Simulation summary

1. BSi₂As (I4̄2d), pressure: 1.5 GPa: LDA lowest optical phonon at the zone centre (negative if imaginary) 145.2 cm⁻¹
2. ordered HgTeSe₁.₅S₀.₅ (Cm), +1.5% equibiaxial strain in (001): r2SCAN+D3(BJ) lowest optical phonon at the zone centre (negative if imaginary) -59.31 cm⁻¹
3. TaWS₂Se₂ (P3m1), +1% equibiaxial strain in (0001): r2SCAN+D3(BJ) lowest optical phonon at the zone centre (negative if imaginary) 20.71 cm⁻¹
4. scheelite HfGeO₄, uniaxial strain ∥ [100]: +2.4%, transverse dimensions constant: r2SCAN lowest optical phonon at the zone centre (negative if imaginary) 135.0 cm⁻¹, mean electronic relative permittivity 4.376, long-wavelength refractive index (mean over directions) 2.092
5. tetradymite (Bi₂Te₂S): rev-vdW-DF2 lowest optical phonon at the zone centre (negative if imaginary) 39.00 cm⁻¹
6. ordered In₀.₅Al₀.₅As₀.₅Sb₀.₅ (Pmm2): B3LYP lowest optical phonon at the zone centre (negative if imaginary) 42.22 cm⁻¹
7. CuHg2GaTe4 (Cm), on the lattice of CuHg2InTe4: PBEsol lowest optical phonon at the zone centre (negative if imaginary) 22.96 cm⁻¹
8. V₂PtSi₂ (Immm), in the V₂NiSi₂ lattice: HSE06 lowest optical phonon at the zone centre (negative if imaginary) 68.60 cm⁻¹
9. Mo₈Al₃B (P422): r2SCAN lowest optical phonon at the zone centre (negative if imaginary) 103.0 cm⁻¹
10. Ba₂InO₃Cl (P4/nmm): PBEsol lowest optical phonon at the zone centre (negative if imaginary) 38.96 cm⁻¹, mean electronic relative permittivity 4.234, long-wavelength refractive index (mean over directions) 2.058, birefringence (extraordinary less ordinary index) -0.018
11. PbFe₂I₆ (C2/m), in the PbMn₂I₆ lattice: r2SCAN+rVV10 lowest optical phonon at the zone centre (negative if imaginary) 26.17 cm⁻¹
12. Cu₂ZnSnSe₃Te (Cm), +1.2% equibiaxial strain in (001): PBEsol lowest optical phonon at the zone centre (negative if imaginary) 53.46 cm⁻¹
13. FeCuN (P4/nmm), at 4 GPa: r2SCAN lowest optical phonon at the zone centre (negative if imaginary) 84.42 cm⁻¹
14. YCu₂Al₃ (P6/mmm): LDA lowest optical phonon at the zone centre (negative if imaginary) 131.3 cm⁻¹
15. PtPdPb₄ (P4/mmm): HSE06 lowest optical phonon at the zone centre (negative if imaginary) 34.05 cm⁻¹
16. Ba₂MnO₂Cl₂ (I4/mmm): r2SCAN+rVV10 (remark: not the ground state) lowest optical phonon at the zone centre (negative if imaginary) 73.76 cm⁻¹
17. α-Ti, +1.2% equibiaxial strain in (101̄0): AM05 lowest optical phonon at the zone centre (negative if imaginary) 123.4 cm⁻¹
18. La₃InS (Pm3̄m): PET-OMat-S (machine-learned potential) lowest optical phonon at the zone centre (negative if imaginary) 43.82 cm⁻¹
19. Li₅Ni (P6̄2m), in the Li₅Pd lattice: HSE06 lowest optical phonon at the zone centre (negative if imaginary) 101.6 cm⁻¹
20. Mo₃SSe₃Te₂ (P3m1): rVV10 lowest optical phonon at the zone centre (negative if imaginary) 12.45 cm⁻¹
21. RbK2LaBr6 (R3), -1% biaxial strain in the (0001) plane: r2SCAN lowest optical phonon at the zone centre (negative if imaginary) 34.00 cm⁻¹, mean electronic relative permittivity 2.554, long-wavelength refractive index (mean over directions) 1.598, birefringence (extraordinary less ordinary index) 0.000
22. ordered In₀.₅Al₀.₅P₀.₂₅As₀.₇₅ (P4̄m2): rev-vdW-DF2 lowest optical phonon at the zone centre (negative if imaginary) 57.89 cm⁻¹
23. CdGaBiSe (R3m): PET-OMat-S (machine-learned potential) lowest optical phonon at the zone centre (negative if imaginary) 31.46 cm⁻¹
24. GaAl4PSb4 (R3m): MACE-MPA-0 (machine-learned potential) lowest optical phonon at the zone centre (negative if imaginary) 36.58 cm⁻¹
25. SrLaAuSTe₂ (Cmcm): PBEsol lowest optical phonon at the zone centre (negative if imaginary) 29.65 cm⁻¹
26. BTe (R3̄m): r2SCAN+D3(BJ) lowest optical phonon at the zone centre (negative if imaginary) 96.17 cm⁻¹, mean electronic relative permittivity 8.828, mean lattice thermal conductivity at 300 K 48.09 W/(m K), lattice thermal conductivity across the c axis at 300 K 70.75 W/(m K), mean lattice thermal conductivity at 300 K with a single isotope of each element 75.42 W/(m K), long-wavelength refractive index (mean over directions) 2.971
27. ScAuAg (I4mm), +2% uniaxial strain along [110], other dimensions held: HSE06 lowest optical phonon at the zone centre (negative if imaginary) 97.77 cm⁻¹
28. LaPtGaN (P4/nmm): PET-OMAD-S (machine-learned potential) lowest optical phonon at the zone centre (negative if imaginary) 56.31 cm⁻¹
29. AlNbPt₂ (P4/mmm): PBEsol lowest optical phonon at the zone centre (negative if imaginary) 86.71 cm⁻¹
30. Li2GaAlSe2S2 (C2): r2SCAN lowest optical phonon at the zone centre (negative if imaginary) 98.50 cm⁻¹
31. YRu₂GeSi (I4mm): PBEsol lowest optical phonon at the zone centre (negative if imaginary) 129.3 cm⁻¹
32. stannite-type Cu₂CdSiTe₄, +0.5% equibiaxial strain in (001): PET-OMAD-S (machine-learned potential) lowest optical phonon at the zone centre (negative if imaginary) 40.91 cm⁻¹